Calculated properties

B2 CoFe [Pm-3m] was studied in MEAM (force field), where its shear modulus (Hill average) equals 83.08 GPa, its Young's modulus (Hill average) equals 220.8 GPa, its elastic constant C11 equals 254.4 GPa, its elastic constant C12 equals 195.7 GPa, its elastic constant C44 equals 161.3 GPa and its Poisson's ratio (Hill average) equals 0.329.

CuCl [Fm-3m] was studied in PBEsol, where its shear modulus (Hill average) equals 10.18 GPa, its Young's modulus (Hill average) equals 29.24 GPa, its elastic constant C11 equals 90.34 GPa, its elastic constant C44 equals 9.59 GPa and its transverse speed of sound in a polycrystal equals 1.393 km/s. Experimentally, CuCl (F-43m) has a shear modulus of 8.9 GPa and a Young's modulus of 24.8 GPa. Experimentally, CuCl (zincblende, F-43m) has a transverse speed of sound of 1.456 km/s (Hill average from single-crystal stiffnesses, ultrasonic pulse).

Within EAM (force field), Ni3Pd intermetallic [R-3m] is found to have a shear modulus (Hill average) of 59.57 GPa, a Young's modulus (Hill average) of 158.1 GPa, an elastic constant C11 of 253.6 GPa, an elastic constant C12 of 113.2 GPa, an elastic constant C13 of 93.77 GPa and an elastic constant C33 of 263.9 GPa.

Within MACE-MPA-0 (machine-learned potential), the magnesium zinc oxide MgZn4O5 [P6_3mc] is found to have a shear modulus (Hill average) of 41.46 GPa, a Young's modulus (Hill average) of 112.4 GPa, an energy relative to the P3m1 order with 20% unlike pairs of 0.436 meV/atom, a Poisson's ratio (Hill average) of 0.355, a longitudinal speed of sound in a polycrystal of 6.125 km/s and a transverse speed of sound in a polycrystal of 2.905 km/s.

Within PET-OMat-S (machine-learned potential), SbInP2 [Cm] is found to have a shear modulus (Hill average) of 17.27 GPa and a Young's modulus (Hill average) of 43.44 GPa.

Within PET-MAD-S 1.6 (machine-learned potential), Ga2CS [R3m] is found to have a shear modulus (Hill average) of 58.46 GPa, a Young's modulus (Hill average) of 145.2 GPa, an elastic constant C11 of 223.0 GPa, an elastic constant C12 of 60.80 GPa, an elastic constant C13 of 35.10 GPa and an elastic constant C33 of 154.0 GPa.

Within SevenNet-l3i5+D3(BJ) (machine-learned potential), the indium gallium selenide InGaSe2 [R3m] is found to have a shear modulus (Hill average) of 12.36 GPa, a Young's modulus (Hill average) of 32.45 GPa, an elastic constant C11 of 67.83 GPa, an elastic constant C12 of 33.74 GPa, an elastic constant C13 of 10.31 GPa and an elastic constant C33 of 37.02 GPa.

TaAs (tantalum monoarsenide) [P6_3/mmc] was studied in PET-OMat-S (machine-learned potential), where its shear modulus (Hill average) equals 100.5 GPa, its Young's modulus (Hill average) equals 250.9 GPa, its energy relative to the I41md structure equals 111.4 meV/atom, its Poisson's ratio (Hill average) equals 0.248, its longitudinal speed of sound in a polycrystal equals 4.977 km/s and its transverse speed of sound in a polycrystal equals 2.880 km/s.

Within MACE-MPA-0 (machine-learned potential), Y2ScGaN4 [R3m] is found to have a shear modulus (Hill average) of 81.25 GPa, a Young's modulus (Hill average) of 210.8 GPa, an elastic constant C11 of 302.6 GPa, an elastic constant C12 of 122.3 GPa, an elastic constant C13 of 93.19 GPa and an elastic constant C33 of 337.0 GPa.

Co7Cu3 [P3m1] was studied in PET-OMat-S (machine-learned potential), where its shear modulus (Hill average) equals 74.57 GPa, its Young's modulus (Hill average) equals 195.3 GPa, its elastic constant C11 equals 293.7 GPa, its elastic constant C12 equals 139.4 GPa, its elastic constant C13 equals 90.23 GPa and its elastic constant C33 equals 310.3 GPa.

PtNiAgCu5 intermetallic [Pmm2] was studied in SevenNet-0 (machine-learned potential), where its shear modulus (Hill average) equals 42.35 GPa, its Young's modulus (Hill average) equals 116.3 GPa, its Poisson's ratio (Hill average) equals 0.373, its longitudinal speed of sound in a polycrystal equals 4.374 km/s, its transverse speed of sound in a polycrystal equals 1.970 km/s and its elastic Debye temperature equals 281.9 K.

Within PET-OMat-S (machine-learned potential), HfSi3C2Ge2 [R3m] is found to have a shear modulus (Hill average) of 27.15 GPa, a Young's modulus (Hill average) of 75.61 GPa, an elastic constant C11 of 190.7 GPa, an elastic constant C12 of 52.38 GPa, an elastic constant C13 of 109.5 GPa and an elastic constant C33 of 132.0 GPa.